Simulation summary

* Ge1 Se2 (#43): DFT-PBEsol volume per atom 28.7 Å³/atom